First-principles data

Crystal; Symmetry; System; Functional; Remark; Result
Ag3MnF7; Cm; -; r2SCAN+U; -; "mean force-constant self-term for Ag 90 N/m; mean force-constant self-term for Mn 374 N/m; mean force-constant self-term for F 87 N/m"
BaSrCaWO6; Cm; -; r²SCAN; -; "wavenumber of the most intense Raman band 824 cm^-1; area percentage of the strongest Raman peak 32; Raman scattering efficiency S of the strongest mode 160 ×10⁻⁹ per cm per sr; spectrally integrated Raman efficiency (all bands) 490 ×10⁻⁹ per cm per sr; average high-frequency dielectric constant ε∞ 4.08"
MnNb3S6; P6_322; -; r²SCAN; -; "rms thermal displacement of Mn atoms parallel to c at 298 K 0.078 Å; rms thermal displacement of Mn atoms normal to the c axis at 298 K 0.098 Å; rms thermal displacement of Nb atoms parallel to c at 298 K 0.072 Å; rms thermal displacement of Nb atoms normal to the c axis at 298 K 0.063 Å; rms thermal displacement of S atoms parallel to c at 298 K 0.077 Å; rms thermal displacement of S atoms normal to the c axis at 298 K 0.073 Å"
Ba4As2S; I-42d; at 300 K; r2SCAN+rVV10; -; "median mean free path of heat carriers 16 nm; median group velocity vg of the heat carriers 1.7 km s⁻¹; median heat-carrier lifetime 7.7 ps"
MnAl2TeO8; Cmmm; at 300 K; r2SCAN+U; -; "lattice thermal conductivity along the a axis 40 W m⁻¹ K⁻¹; phonon thermal conductivity along b 23 W m⁻¹ K⁻¹; lattice thermal conductivity along [001] 46 W m⁻¹ K⁻¹"
BaAu2GeSeS3; P1; electrons; HSE06 with spin–orbit coupling; -; largest ratio of power factor to scattering time at 300 K with a thermopower of at least 100 μV/K in magnitude 4.2 ×10¹⁰ W/(m K² s)
spinel Lu2MgS4; -; -; r²SCAN; -; frequency of the highest polar LO mode 369 cm^-1
CuScHfSe4; Imma; holes; r2SCAN with spin–orbit coupling; The undoped crystal's own electrons and holes change the coefficient by 10 μV/K or more up to 10¹⁹ per cm³ at 300 K, up to 10²⁰ at 600 K and up to 10²⁰ at 900 K, and the second set's often at heavier doping and lower temperature too. Those values, of which some even have their sign reversed, hang on the gap, and on giving electrons and holes the same relaxation time. r2SCAN usually makes a gap too narrow. HSE06 gives these bands a gap of 0.47 eV; "Seebeck coefficient α for a doping density of 1e+18/cm³ at 300 K -3 uV/K; Seebeck coefficient α for a doping density of 1e+19/cm³ at 300 K 109 uV/K; Seebeck coefficient α for a doping density of 1e+20/cm³ at 300 K 100 uV/K; Seebeck coefficient α for a doping density of 1e+21/cm³ at 300 K 42 uV/K"
CuBe2GaTe4; I-42m; -; r²SCAN; -; "NLO coefficient d_powder 31.7 pm/V; maximum second-order NLO coefficient d for co-polarized fundamental and SH waves 43.4 pm/V; nonlinear optical Miller delta δM 0.070 pm/V"
FeSi-type PtAl; -; holes; HSE06 with spin–orbit coupling; -; "Seebeck coefficient α for a doping density of 1e+18/cm³ at 900 K 38 uV/K; Seebeck coefficient α for a doping density of 1e+19/cm³ at 900 K 38 uV/K; Seebeck coefficient α for a doping density of 1e+20/cm³ at 900 K 40 uV/K; Seebeck coefficient α for a doping density of 1e+21/cm³ at 900 K 51 uV/K"
Na2ZnSi3O8; P2_1; -; r²SCAN; signs depend on the cell's orientation; "piezoelectric coefficient d14 -2.7 pC/N; piezoelectric coefficient d16 -0.4 pC/N; piezoelectric coefficient d21 1.7 pC/N; piezoelectric coefficient d22 -1.5 pC/N; piezoelectric coefficient d23 -1.3 pC/N; piezoelectric coefficient d25 -1.8 pC/N"
Li6O(PO4)Br; F-43m; -; r²SCAN; -; "rms atomic displacement of lithium per Cartesian direction at 0 K 0.093 Å; rms atomic displacement of phosphorus per Cartesian direction at 0 K 0.041 Å; rms atomic displacement of oxygen per Cartesian direction at 0 K 0.057 Å; rms atomic displacement of bromine per Cartesian direction at 0 K 0.049 Å"
Sr3V2O8; R-3m; -; r²SCAN; -; "percent a-axis strain at 1% volumetric strain 0.43; Δc/c (%) per 1% ΔV/V 0.13"
C2H5N3OS; P2_1/c; -; r2SCAN+rVV10; without LO-TO splitting; highest Γ-point phonon frequency 3536 cm^-1
TiRu7O16; Immm; -; r²SCAN; -; "percent a-axis strain at 1% volumetric strain 0.42; per cent change in b-axis length for a unit-cell volume change of 1 per cent 0.40; Δc/c (%) per 1% ΔV/V 0.19"
Ag2MgP2S6; C2/c; electrons; HSE06 with spin–orbit coupling; -; "Seebeck coefficient α for a doping density of 1e+18/cm³ at 300 K -439 uV/K; Seebeck coefficient α for a doping density of 1e+19/cm³ at 300 K -244 uV/K; Seebeck coefficient α for a doping density of 1e+20/cm³ at 300 K -88 uV/K; Seebeck coefficient α for a doping density of 1e+21/cm³ at 300 K -26 uV/K"
ScV(PO4)2; C2/m; -; r2SCAN+U; without LO-TO splitting; highest Γ-point phonon frequency 1158 cm^-1
Sr4SbPO; I4mm; -; r2SCAN+rVV10; -; "F_vib(50 K) 27 meV atom⁻¹; F_vib(100 K) 22 meV atom⁻¹; F_vib(200 K) -2 meV atom⁻¹; F_vib(298 K) -36 meV atom⁻¹; F_vib(600 K) -184 meV atom⁻¹; F_vib(1000 K) -441 meV atom⁻¹"
Sc3In3ZrSe8; R-3m; -; r2SCAN+rVV10; -; "rms thermal displacement of Sc atoms parallel to c at 298 K 0.110 Å; rms thermal displacement of Sc atoms normal to the c axis at 298 K 0.091 Å; rms thermal displacement of In atoms parallel to c at 298 K 0.181 Å; rms thermal displacement of In atoms normal to the c axis at 298 K 0.162 Å; rms thermal displacement of Zr atoms parallel to c at 298 K 0.104 Å; rms thermal displacement of Zr atoms normal to the c axis at 298 K 0.092 Å"
YSc4Pd5; P4/mmm; -; r²SCAN; -; "Drude plasma frequency in the a direction 6.2 eV; Drude plasma energy ħω_p in the c direction 3.1 eV"
ZnBeGe2N4; I-4; -; r²SCAN; -; "rms atomic displacement of zinc per Cartesian direction at 298 K 0.064 Å; rms atomic displacement of beryllium per Cartesian direction at 298 K 0.071 Å; rms atomic displacement of germanium per Cartesian direction at 298 K 0.053 Å; rms atomic displacement of nitrogen per Cartesian direction at 298 K 0.061 Å"
GaAl2As3; Cc; -; r²SCAN; signs depend on the cell's orientation; "piezoelectric coefficient d11 -0.8 pC/N; piezoelectric coefficient d12 0.8 pC/N; piezoelectric coefficient d13 0.0 pC/N; piezoelectric coefficient d15 -1.2 pC/N; piezoelectric coefficient d24 -1.1 pC/N; piezoelectric coefficient d26 1.7 pC/N"
1T-SiTe2; -; temperature: 300 K; r2SCAN+rVV10; -; "median speed of the phonons responsible for heat conduction along the hardest heat-flow direction 1.4 km s⁻¹; median lifetime of heat-carrying phonons along the direction of lowest thermal conductivity 87 ps"
CsMnP4O12; P2_1; -; r2SCAN+U and HSE06; -; frequency of the highest polar LO mode 1351 cm^-1